crystal; system; functional; remark; energy of solution per Ga ion, β-Ga2O3 taken up, monoclinic ZrO2 given off [eV per Ga]; absolute value of the change in the vacuum potential jump on dopant incorporation [eV]
a free-standing (-111) film of 6 cation layers cut from monoclinic (P21/c) ZrO2; bare, doped with 2 Ga for Zr and 1 O vacancy per 44 Å² cell, dopants in the middle layers; PBEsol on r2SCAN+rVV10 geometries; not checked against measurements; 1.223; 0.09